r²SCAN+rVV10 gives the 8-formula-unit SrTiO₃ perovskite supercell with 4 Ba substituted for Sr (one quasi-random cell, (001) film at 0% biaxial strain, space group Cc) (remark: not checked against measurements; for one orientation of the dopants) a mean bond length of Sr of 2.764 Å, a shortest bond of Sr of 2.677 Å, an effective coordination number of Sr of 11.8, a largest displacement of Sr from its ideal site of 0.10 Å, a mean bond length of Ba of 2.814 Å and a shortest bond of Ba of 2.743 Å.

r²SCAN+rVV10 predicts that perovskite-structured SrTiO₃ (P1̄ phase, (111) film, biaxial strain of -2%) (remark: not checked against measurements) has a mean bond length of Sr of 2.706 Å, a shortest bond of Sr of 2.583 Å, an effective coordination number of Sr of 11.4, a largest displacement of Sr from its ideal site of 0.01 Å, a mean bond length of Ti of 1.937 Å and a shortest bond of Ti of 1.932 Å.

r²SCAN+rVV10 predicts that perovskite-structured SrTiO₃ (commensurately strained (110) thin film on SrIrO₃, film space group Cc) (remark: not checked against measurements; its symmetry isn't settled) has a mean bond length of Sr of 2.752 Å, a shortest bond of Sr of 2.640 Å, an effective coordination number of Sr of 11.6, a largest displacement of Sr from its ideal site of 0.08 Å, a mean bond length of Ti of 1.951 Å and a shortest bond of Ti of 1.880 Å.

r²SCAN+rVV10 predicts that perovskite-structured SrSnO₃ (film orientation (001), biaxial strain 0%, space group Pnma (No. 62)) (remark: not checked against measurements) has a mean bond length of Sr of 2.672 Å, a shortest bond of Sr of 2.509 Å, an effective coordination number of Sr of 8.4, a largest displacement of Sr from its ideal site of 0.16 Å, a mean bond length of Sn of 2.057 Å and a shortest bond of Sn of 2.056 Å.

r²SCAN+rVV10 predicts that Ruddlesden-Popper Sr3Ti2O7 ((001) film at +2% biaxial strain, space group Fmm2) (remark: not checked against measurements; functionals give different space groups) has a mean bond length of Sr of 2.701 Å, a shortest bond of Sr of 2.457 Å, an effective coordination number of Sr of 9.5, a largest displacement of Sr from its ideal site of 0.09 Å, a mean bond length of Ti of 1.960 Å and a shortest bond of Ti of 1.912 Å.

r²SCAN+rVV10 predicts that Pb-substituted Ruddlesden-Popper Sr₃Ti₂O₇ (2 Pb on Sr sites per 2 f.u.) (energetically most favorable arrangement found, stress-free cell (P1̄)) (remark: not checked against measurements) has a mean bond length of Sr of 2.703 Å, a shortest bond of Sr of 2.530 Å, an effective coordination number of Sr of 10.0, a largest displacement of Sr from its ideal site of 0.05 Å, a mean bond length of Pb of 2.546 Å and a shortest bond of Pb of 2.358 Å.

r²SCAN+rVV10 predicts that the layered Ruddlesden-Popper perovskite Sr₂HfO₄ (P42/ncm phase, (001) film, biaxial strain of 0%) (remark: not checked against measurements) has a mean bond length of Sr of 2.627 Å, a shortest bond of Sr of 2.404 Å, an effective coordination number of Sr of 6.6, a largest displacement of Sr from its ideal site of 0.13 Å, a mean bond length of Hf of 2.071 Å and a shortest bond of Hf of 2.051 Å.

r²SCAN+rVV10 gives perovskite SrTiO₃:Nb,N (1 Nb_Ti + 1 N_O per 4 f.u.) (most stable configuration found, fully relaxed cell, P4 symmetry) (remark: not checked against measurements) a mean bond length of Sr of 2.739 Å, a shortest bond of Sr of 2.557 Å, an effective coordination number of Sr of 10.9, a largest displacement of Sr from its ideal site of 0.17 Å, a mean bond length of Ti of 1.949 Å and a shortest bond of Ti of 1.850 Å.

r²SCAN+rVV10 predicts that a perovskite (SrTiO₃)_8 cell with Ga occupying 1 and Ta occupying 1 of the Ti positions (lowest arrangement found, stress-free, space group R3) (remark: not checked against measurements) has a mean bond length of Sr of 2.726 Å, a shortest bond of Sr of 2.614 Å, an effective coordination number of Sr of 11.1, a largest displacement of Sr from its ideal site of 0.13 Å, a mean bond length of Ti of 1.953 Å and a shortest bond of Ti of 1.910 Å.

r²SCAN+rVV10 gives a rocksalt SrO/BaO (110) superlattice (3 and 1 cation planes in turn, stress-free, space group Pmmm) (remark: not checked against measurements) a mean bond length of Sr of 2.603 Å, a shortest bond of Sr of 2.542 Å, an effective coordination number of Sr of 6, a largest displacement of Sr from its ideal site of 0.05 Å, a mean bond length of Ba of 2.674 Å and a shortest bond of Ba of 2.624 Å.

r²SCAN+rVV10 predicts that a SrTiO₃–CaHfO₃ perovskite superlattice with (111) orientation (3 and 1 cation planes in turn, stress-free, space group R3) (remark: not checked against measurements) has a mean bond length of Sr of 2.717 Å, a shortest bond of Sr of 2.528 Å, an effective coordination number of Sr of 10.5, a largest displacement of Sr from its ideal site of 0.13 Å, a mean bond length of Ca of 2.457 Å and a shortest bond of Ca of 2.386 Å.

r²SCAN+rVV10 gives Ruddlesden-Popper Sr4Ti3O10 ((001) film at +2% biaxial strain, space group Aea2) (remark: not checked against measurements) a mean bond length of Sr of 2.715 Å, a shortest bond of Sr of 2.458 Å, an effective coordination number of Sr of 10.0, a largest displacement of Sr from its ideal site of 0.11 Å, a mean bond length of Ti of 1.954 Å and a shortest bond of Ti of 1.886 Å.

r²SCAN+rVV10 gives Ruddlesden-Popper Sr3Ti2O7 with 2 Al for Ti and 1 O vacancy in 2 formula units (lowest arrangement found, stress-free, space group Cmmm) (remark: not checked against measurements) a mean bond length of Sr of 2.659 Å, a shortest bond of Sr of 2.433 Å, an effective coordination number of Sr of 9.2, a largest displacement of Sr from its ideal site of 0.01 Å, a mean bond length of Ti of 1.964 Å and a shortest bond of Ti of 1.922 Å.

r²SCAN+rVV10 gives a perovskite (SrTiO₃)_4 cell with Mg occupying 1 and Nb occupying 2 of the Ti positions (most stable configuration found, fully relaxed cell, P1 symmetry) (remark: not checked against measurements) a mean bond length of Sr of 2.736 Å, a shortest bond of Sr of 2.547 Å, an effective coordination number of Sr of 10.4, a largest displacement of Sr from its ideal site of 0.12 Å, a mean bond length of Nb of 1.976 Å and a shortest bond of Nb of 1.928 Å.

r²SCAN+rVV10 gives a perovskite (SrTiO₃)_4 cell with 1 Sr missing and W occupying 1 of the Ti positions (most stable configuration found, fully relaxed cell, P1 symmetry) (remark: not checked against measurements) a mean bond length of Sr of 2.700 Å, a shortest bond of Sr of 2.553 Å, an effective coordination number of Sr of 11.1, a largest displacement of Sr from its ideal site of 0.24 Å, a mean bond length of Ti of 1.938 Å and a shortest bond of Ti of 1.812 Å.

r²SCAN+rVV10 predicts that perovskite-structured SrHfO₃ (film orientation (110), biaxial strain -2%, space group Pnma (No. 62)) (remark: not checked against measurements) has a mean bond length of Sr of 2.636 Å, a shortest bond of Sr of 2.462 Å, an effective coordination number of Sr of 7.9, a largest displacement of Sr from its ideal site of 0.21 Å, a mean bond length of Hf of 2.066 Å and a shortest bond of Hf of 2.046 Å.